Calculated properties

r²SCAN predicts that amorphous SiO2/largely crystalline HfO2 with an oxide layer of 75% Li and 25% V (remark: a learned potential made the glass) has a threshold shift of -0.813 V, an added thickness of 1.607 Å and an energy per cation from its crystalline oxide of -0.614 eV.

r²SCAN predicts that amorphous SiO2/largely crystalline HfO2 with an oxide layer of Ti, at 10.9×10¹⁴ cations/cm² (remark: a learned potential made the glass; this method failed its lab check) has a threshold shift of -0.198 V, an added thickness of 3.652 Å and an energy per cation from its crystalline oxide of 0.143 eV.

r²SCAN gives amorphous SiO2/largely crystalline HfO2 with a layer of Ti-C oxide containing 75% Ti and 25% C (remark: a learned potential made the glass) a threshold shift of -0.143 V, an added thickness of 2.799 Å and an energy per cation from its crystalline oxide of 0.102 eV.

r²SCAN gives amorphous SiO2/largely crystalline HfO2 with an oxide layer of 75% Ti and 25% Mg (remark: a learned potential made the glass) a threshold shift of -0.209 V, an added thickness of 2.205 Å and an energy per cation from its crystalline oxide of 0.119 eV.

r²SCAN predicts that amorphous SiO2/largely crystalline HfO2 with a layer of Be-Ti oxide containing 75% Be and 25% Ti (remark: a learned potential made the glass) has a threshold shift of 0.125 V, an added thickness of 1.446 Å and an energy per cation from its crystalline oxide of 0.411 eV.

r²SCAN predicts that amorphous SiO2/largely crystalline HfO2 with an oxide layer of 50% In and 50% Zr (remark: a learned potential made the glass) has a threshold shift of -0.121 V, an added thickness of 2.538 Å and an energy per cation from its crystalline oxide of 0.472 eV.

r²SCAN gives amorphous SiO2/largely crystalline HfO2 with a layer of Gd-Ba oxide containing 75% Gd and 25% Ba (remark: a learned potential made the glass) a threshold shift of -0.857 V, an added thickness of 2.763 Å and an energy per cation from its crystalline oxide of -0.514 eV.

r²SCAN predicts that amorphous SiO2/largely crystalline HfO2 with an oxide layer of 75% Mg and 25% Ba (remark: a learned potential made the glass) has a threshold shift of -0.705 V, an added thickness of 1.867 Å and an energy per cation from its crystalline oxide of -0.422 eV.

r²SCAN gives amorphous SiO2/largely crystalline HfO2 with a layer of B-Ce oxide containing 75% B and 25% Ce (remark: a learned potential made the glass) a threshold shift of -0.508 V, an added thickness of 2.404 Å and an energy per cation from its crystalline oxide of 0.256 eV.

r²SCAN gives amorphous SiO2/largely crystalline HfO2 with a layer of Sc-In oxide containing 75% Sc and 25% In (remark: a learned potential made the glass) a threshold shift of -0.006 V, an added thickness of 2.197 Å and an energy per cation from its crystalline oxide of 0.263 eV.

r²SCAN predicts that amorphous SiO2/largely crystalline HfO2 with an oxide layer of 50% P and 50% Yb, at 3.6×10¹⁴ cations/cm² (remark: a learned potential made the glass; this method failed its lab check) has a threshold shift of -0.205 V, an added thickness of 1.638 Å and an energy per cation from its crystalline oxide of -0.301 eV.

r²SCAN predicts that a-SiO2/largely crystalline HfO2 with a layer of HoO_x at an areal cation density of 10.9×10¹⁴/cm² (remark: a learned potential made the glass; this method failed its lab check) has a threshold shift of -0.715 V, an added thickness of 3.700 Å and an energy per cation from its crystalline oxide of 0.021 eV.

r²SCAN predicts that amorphous SiO2/largely crystalline HfO2 with a layer of Al-B oxide containing 50% Al and 50% B (remark: a learned potential made the glass) has a threshold shift of 0.003 V, an added thickness of 2.056 Å and an energy per cation from its crystalline oxide of 0.246 eV.

r²SCAN gives amorphous SiO2/predominantly crystalline HfO2 with an oxide layer of 50% europium and 50% lutetium at 10.9×10¹⁴ cations/cm² (remark: a learned potential made the glass; this method failed its lab check) a threshold shift of -0.545 V, an added thickness of 3.860 Å and an energy per cation from its crystalline oxide of 0.053 eV.

r²SCAN predicts that amorphous SiO2/largely crystalline HfO2 with a layer of Zr-Mg oxide containing 75% Zr and 25% Mg (remark: a learned potential made the glass) has a threshold shift of -0.092 V, an added thickness of 2.312 Å and an energy per cation from its crystalline oxide of 0.310 eV.

r²SCAN gives amorphous SiO2/largely crystalline HfO2 with a layer of Ta-In oxide containing 75% Ta and 25% In (remark: a learned potential made the glass) a threshold shift of -0.148 V, an added thickness of 3.119 Å and an energy per cation from its crystalline oxide of 0.258 eV.